Simulation summary

[r2SCAN + T-matrix and Boltzmann transport] 4H-SiC (P63mc), interstitial B, 4H polytype, charge +1, no free-carrier scattering, 1e20 defects/cm³, averaged over directions (remark: this method missed its lab check on dopants that give free carriers; the defect's scattering is probably a little low): lattice thermal conductivity at 300 K (free paths limited by boundaries to 20 nm) = 25.1 W/(m K), lattice thermal conductivity at 300 K (free paths limited by boundaries to 100 nm) = 56.7 W/(m K), lattice thermal conductivity at 300 K (free paths limited by boundaries to 1000 nm) = 124 W/(m K)
[PBEsol (partly with r2SCAN force constants) + T-matrix and Boltzmann transport] beta-Ga2O3 (C2/m), Sc on Ga's site, octahedral Ga site, neutral, 1e20 defects/cm³, averaged over directions (remark: the same calculation in r2SCAN missed its lab check): lattice thermal conductivity at 300 K (with only the defect's mass change) = 16.8 W/(m K), lattice thermal conductivity at 300 K (with only the defect's force-constant change) = 16.4 W/(m K)
[HSE06 (partly with r2SCAN force constants) + T-matrix and Boltzmann transport] tetragonal germania, N_O, charge state -1, free-carrier scattering neglected, directionally averaged (remark: the same calculation in r2SCAN missed its lab check on dopants that give free carriers; the defect's scattering is probably a little low): lattice thermal conductivity at 300 K (1e17 defects/cm³) = 52.5 W/(m K), lattice thermal conductivity at 300 K (1e18 defects/cm³) = 52.4 W/(m K), lattice thermal conductivity at 300 K (1e19 defects/cm³) = 52.2 W/(m K), lattice thermal conductivity at 300 K (1e20 defects/cm³) = 50.3 W/(m K), lattice thermal conductivity at 300 K (1e21 defects/cm³) = 39.7 W/(m K)
[HSE06 (partly with r2SCAN force constants) + T-matrix and Boltzmann transport] alpha-Al2O3 (R-3c), P on Al's site, charge +2, no free-carrier scattering, 1e20 defects/cm³ (remark: the same calculation in r2SCAN missed its lab check on dopants that give free carriers; the defect's scattering is probably a little low): lattice thermal conductivity at 300 K (perpendicular to c) = 32.7 W/(m K), lattice thermal conductivity at 300 K (along c) = 34.4 W/(m K)
[HSE06 (partly with r2SCAN force constants) + T-matrix and Boltzmann transport] silicon-I, Se_Si, +1 charge state with 1 unpaired e⁻, excluding scattering by free carriers (remark: the same calculation in r2SCAN missed its lab check on dopants that give free carriers; leaves out scattering by the defect's spin or reorientation; from a small supercell, whose images affect the defect strongly): lattice thermal conductivity at 300 K (1e17 defects/cm³) = 173 W/(m K), lattice thermal conductivity at 300 K (1e18 defects/cm³) = 168 W/(m K), lattice thermal conductivity at 300 K (1e19 defects/cm³) = 139 W/(m K), lattice thermal conductivity at 300 K (1e20 defects/cm³) = 76.4 W/(m K)
[r2SCAN + T-matrix and Boltzmann transport] wurtzite gallium nitride, Ge_Ga, charge state +1, free-carrier scattering neglected, defect concentration 1 × 10²⁰ cm⁻³, directionally averaged (remark: this method missed its lab check on dopants that give free carriers): lattice thermal conductivity at 300 K (with only the defect's mass change) = 240 W/(m K)
[r2SCAN + T-matrix and Boltzmann transport] rocksalt magnesium oxide, Gd_Mg, 1E20 defects/cc, defect charge +1, free-carrier scattering off (remark: this method missed its lab check on dopants that give free carriers): lattice thermal conductivity at 300 K (with only the defect's mass change) = 42.5 W/(m K)
[r2SCAN + T-matrix and Boltzmann transport] wurtzite ZnO (P63mc), Se on O's site, neutral, 1e20 defects/cm³ (remark: this method missed its lab check): lattice thermal conductivity at 300 K (perpendicular to c) = 30.1 W/(m K), lattice thermal conductivity at 300 K (along c) = 34.3 W/(m K)
[HSE06 (partly with r2SCAN force constants) + T-matrix and Boltzmann transport] zincblende Ge0.5Si0.5, Pb_Si, ordered cell, neutral defect density 1e20 cm⁻³ (remark: the same calculation in r2SCAN missed its lab check; the real, disordered material conducts heat much less well): lattice thermal conductivity at 300 K (with only the defect's mass change) = 42.2 W/(m K), lattice thermal conductivity at 300 K (with only the defect's force-constant change) = 91.5 W/(m K)
[PBEsol (partly with r2SCAN force constants) + T-matrix and Boltzmann transport] cubic boron phosphide, N_P, electrically neutral, 1x10^20 defects/cc (remark: the same calculation in r2SCAN missed its lab check): lattice thermal conductivity at 300 K (free paths limited by boundaries to 20 nm) = 29.5 W/(m K), lattice thermal conductivity at 300 K (free paths limited by boundaries to 100 nm) = 80.7 W/(m K), lattice thermal conductivity at 300 K (free paths limited by boundaries to 1000 nm) = 200 W/(m K)
[r2SCAN + T-matrix and Boltzmann transport] wurtzite BeO (P63mc), Mg on Be's site, charge -2, no free-carrier scattering, 1e20 defects/cm³, averaged over directions (remark: this method missed its lab check on dopants that give free carriers; the defect's scattering is probably a little low): lattice thermal conductivity at 300 K (with only the defect's force-constant change) = 92.3 W/(m K)
[PBEsol (partly with r2SCAN force constants) + T-matrix and Boltzmann transport] zincblende aluminum antimonide, Sb vacancy, 1E20 defects/cc, defect charge +3, free-carrier scattering off (remark: the same calculation in r2SCAN missed its lab check on dopants that give free carriers; the defect's scattering is probably a little low; a lower structure may have been missed; this charge state may not be the stable one): lattice thermal conductivity at 300 K (free paths limited by boundaries to 20 nm) = 2.67 W/(m K), lattice thermal conductivity at 300 K (free paths limited by boundaries to 100 nm) = 4.27 W/(m K), lattice thermal conductivity at 300 K (free paths limited by boundaries to 1000 nm) = 6.49 W/(m K)
[r2SCAN + T-matrix and Boltzmann transport] ZB indium phosphide, Sn_P, q = -1, no scattering by free electrons or holes (remark: this method missed its lab check on dopants that give free carriers; the defect's scattering is probably a little low): lattice thermal conductivity at 300 K (1e17 defects/cm³) = 63.7 W/(m K), lattice thermal conductivity at 300 K (1e18 defects/cm³) = 59.8 W/(m K), lattice thermal conductivity at 300 K (1e19 defects/cm³) = 44.6 W/(m K), lattice thermal conductivity at 300 K (1e20 defects/cm³) = 25.3 W/(m K), lattice thermal conductivity at 300 K (1e21 defects/cm³) = 12.3 W/(m K)
[PBEsol (partly with r2SCAN force constants) + T-matrix and Boltzmann transport] zincblende gallium arsenide, Cl_As, 1 x 10^20 uncharged defects per cm³, chlorine relaxed away from the ideal site (remark: the same calculation in r2SCAN missed its lab check; rough, as an atom is too loosely held to be harmonic): lattice thermal conductivity at 300 K (free paths limited by boundaries to 20 nm) = 3.94 W/(m K), lattice thermal conductivity at 300 K (free paths limited by boundaries to 100 nm) = 6.08 W/(m K), lattice thermal conductivity at 300 K (free paths limited by boundaries to 1000 nm) = 8.24 W/(m K)
[r2SCAN + T-matrix and Boltzmann transport] beta-silicon nitride (P6_3/m, no. 176), Li_i, 1E20 defects/cc, defect charge +1, free-carrier scattering off (remark: this method missed its lab check on dopants that give free carriers; the defect's scattering is probably a little low; this method makes the pure crystal's conductivity far too high; rough, as an atom is too loosely held to be harmonic): lattice thermal conductivity at 300 K (perpendicular to c) = 120 W/(m K), lattice thermal conductivity at 300 K (along c) = 278 W/(m K)
[r2SCAN + T-matrix and Boltzmann transport] diamond (carbon), W_C, neutral defect with 2 unpaired electrons, concentration 1 × 10²⁰ cm⁻³ (remark: this method missed its lab check; leaves out scattering by the defect's spin or reorientation): lattice thermal conductivity at 300 K (free paths limited by boundaries to 20 nm) = 60.6 W/(m K), lattice thermal conductivity at 300 K (free paths limited by boundaries to 100 nm) = 157 W/(m K), lattice thermal conductivity at 300 K (free paths limited by boundaries to 1000 nm) = 280 W/(m K)